Simulation summary

HSE06 predicts that a sheet of CdMnCl4 (+2% uniaxial strain in its plane, at right angles to a shortest lattice vector) has a largest spin moment on one atom of 4.572 μB. PBE gives MnFeNi6 (P4/mmm) (+0.5% biaxial strain in the (100) plane) (remark: doubtful) a strain normal to the (100) plane of -0.618 %.